r²SCAN gives Ru2TaWO8 (space group Imm2) a total magnetic moment per atom of 0.08 Bohr magnetons per atom.
r2SCAN+rVV10 predicts that Zn(OH)F (space group Pnma) has a self-trapping energy E_ST of a hole of 0.51 eV and a separation between the STH level and the top of the valence band of 1.65 eV.
r²SCAN predicts that Sc3Co7Ni5 (space group Fm-3m) has a bulk modulus B of 154 GPa.
r2SCAN+rVV10 predicts that MgZnGa2Al2Te2Se6 (space group P-3m1) has a bulk modulus B of 35 GPa.
a fit to the RPA's screening (on r2SCAN's bands) gives CsAgHfSe3 (space group P21/m) an inverse range of the dielectric screening of 1.22 Å⁻¹.
r²SCAN predicts that Mg14CdZnO16 (space group P4/mmm) has a modulus of rigidity of 119 GPa and an E-modulus of 289 GPa.
RPBE predicts that a (11-20)-oriented surface of Pt2BiSb (space group P-6m2) has a RPBE adsorption energy of H of -0.10 eV.
r2SCAN+rVV10 gives Ca3PdAu2Sn3 (space group P-62m) a calculated bandgap of 0.00 eV.
r²SCAN predicts that GdNi3Co4O12 (space group Im-3) (remark: the magnetic order is undecided) has a largest local moment of 6.91 μ_B, a μ_0M_s of 0.39 T and an energetic preference for ferromagnetism over the lowest-lying alternative ordering of -4 meV per magnetic atom.
r²SCAN gives the (3-1-21) surface of Rh3Zn4 (space group R-3) an E_surf of 1.93 J m-2.
r²SCAN predicts that Cu13NiO8 (space group Cm) has an E_f of -0.48 eV per atom.
r²SCAN predicts that a (1 0 1)-oriented surface of LiAgBeSiS4 (space group I-4) has an E_surf of 0.53 J m-2.
r2SCAN+rVV10 predicts that a (10-13)-oriented surface of RbLa2InGeTe2 (space group P6_3/mmc) has a work function Φ of 3.17 eV.
r²SCAN predicts that a (1 0 0)-oriented surface of Zr2NbGe2 (space group P4/mbm) has an E_surf of 2.13 J m-2.
r²SCAN predicts that TiMoRe2 (space group Fm-3m) has an E_f of -0.34 eV per atom.
r²SCAN gives ZnHfO3 (space group R3c) a total magnetic moment per atom of 0.00 Bohr magnetons per atom.
r²SCAN gives TlUVO6 (space group P2_1/c) a modulus of rigidity of 18 GPa and an E-modulus of 48 GPa.
r²SCAN predicts that G-phase Hf6Pd16Si7 has a D_calc of 11.10 g/cm^3, an E_compound − E_competing phases of 65 meV per atom, a cohesive energy of 5.51 eV per atom and a density of states at the Fermi energy of 0.41 per eV per atom.
r²SCAN predicts that a (0 1 0)-oriented surface of SrRhSn4 (space group Cmcm) has an E_surf of 0.46 J m-2.
band alignment in G0W0 (on r2SCAN's bands) gives the (100) surface of La4Ga6O15 (space group Ima2) a G₀W₀ ionization energy (IE) of the lowest-energy facet of 7.61 eV and a G0W0 electron affinity of the most stable surface of 2.31 eV.
r2SCAN+rVV10 gives CsIr2Si2 (space group I4/mmm) a modulus of rigidity of 35 GPa and an E-modulus of 86 GPa.
the study of doping limits (r2SCAN, against HSE06's band edges) gives ordered GaSb0.125As0.875 (space group Pmn2_1) a p-type doping limit above the VBM of -1.39 eV and an n-type pinning energy below the CBM of -0.20 eV.
r2SCAN+rVV10 predicts that Ba2La2GeSe3 (space group Pmma) has a D_calc of 5.50 g/cm^3, an E_compound − E_competing phases of 66 meV per atom, a cohesive energy of 5.11 eV per atom and a density of states at the Fermi energy of 0.10 per eV per atom.
r²SCAN gives GaCrSiO5 (space group P-1) a bulk modulus B of 170 GPa.
r2SCAN+rVV10 gives Ga2AlAs3 (space group Pmn21) a volume of 22.6 Å³ per atom.
r²SCAN gives KTi18Ga6C9O6 (space group P-31m) a volume of 13.4 Å³ per atom.
HSE predicts that PbNdMgTaO6 (space group R3) (remark: 4f levels left out) has a calculated minimum direct band gap of 4.73 eV and a calculated band-gap energy (incl. SOC) of 4.49 eV.
r2SCAN+rVV10 predicts that Ag15GaSn7TcSe8S16 (space group P1) has a total magnetic moment per atom of 0.00 Bohr magnetons per atom.
r²SCAN gives the (041) surface of LaSn2Se2I3 (space group Cmcm) an E_surf of 0.07 J m-2.
r2SCAN+rVV10 gives AcI3 (space group P-31m) (without spin polarization) a volume of 51.0 Å³ per atom.
r²SCAN gives LiVO2 (space group P6_3/mmc) a D_calc of 4.63 g/cm^3, an E_compound − E_competing phases of -63 meV per atom and a cohesive energy of 5.55 eV per atom. Measurements on LiVO2 (R-3m) find a density of 4.4 g/cm³.
r²SCAN gives Al2Ge2O7 (space group P2_1/c) a D_calc of 4.19 g/cm^3 and a cohesive energy of 5.60 eV per atom.